First-principles data

cadmium germanium phosphide chalcopyrite by r2SCAN -> ρ_calc 4.57 g/cm³, decomposition energy ΔEd (compound minus competing phases) -18 meV per atom, cohesive energy 3.10 eV per atom; vs observed: density 4.48 g/cm³ (chalcopyrite)
CrFO₄Se in C2/c, #15 by r2SCAN+U -> ρ_calc 4.08 g/cm³, decomposition energy ΔEd (compound minus competing phases) -38 meV per atom